Q: What does PBEsol give for random substitution of carbon by hydrogen in cubic TiC [Fm-3m] (concentration 6% on the carbon sublattice, 2.9 per 100 sites overall)?
A: The typical H–H nearest-neighbor distance is 4.50 Å, the typical distance d(H–C) to the closest C atom is 2.99 Å, the typical distance d(H–Ti) to the closest Ti atom is 2.21 Å, the typical C–C nearest-neighbor distance is 3.02 Å, the typical distance d(C–Ti) to the closest Ti atom is 2.12 Å and the typical Ti–Ti nearest-neighbor distance is 2.98 Å.

Q: What does PBEsol give for H atoms randomly occupying interstitial sites in cubic Al3Sc [Pm-3m] (concentration of 5.8 per 100 lattice sites, starting from the MLIP-selected site) (remark: the interstitials may not be on their most stable site)?
A: The typical H–H nearest-neighbor distance is 3.64 Å, the typical distance d(H–Sc) to the closest Sc atom is 1.92 Å, the typical distance d(H–Al) to the closest Al atom is 1.84 Å, the typical Sc–Sc nearest-neighbor distance is 4.07 Å, the typical distance d(Sc–Al) to the closest Al atom is 2.86 Å and the typical Al–Al nearest-neighbor distance is 2.83 Å.

Q: What does PBEsol give for H atoms randomly occupying interstitial sites in cubic RuAl [Pm-3m] (defect-to-lattice-site ratio 6.1:100)?
A: The typical H–H nearest-neighbor distance is 3.69 Å, the typical distance d(H–Al) to the closest Al atom is 1.85 Å, the typical distance d(H–Ru) to the closest Ru atom is 1.67 Å, the typical Al–Al nearest-neighbor distance is 2.94 Å, the typical distance d(Al–Ru) to the closest Ru atom is 2.57 Å and the typical Ru–Ru nearest-neighbor distance is 2.96 Å.

Task: estimate the PBEsol result for randomly placed interstitial H atoms in Mo [Im-3m] (12.0 per 100 lattice sites).
Answer: typical H–H nearest-neighbor distance 2.92 Å, typical distance d(H–Mo) to the closest Mo atom 1.83 Å and typical Mo–Mo nearest-neighbor distance 2.66 Å

Task: estimate the PBEsol result for H atoms randomly occupying interstitial sites in cubic W [Im-3m] (defect-to-lattice-site ratio 12.0:100).
Answer: typical H–H nearest-neighbor distance 2.97 Å, typical distance d(H–W) to the closest W atom 1.83 Å and typical W–W nearest-neighbor distance 2.69 Å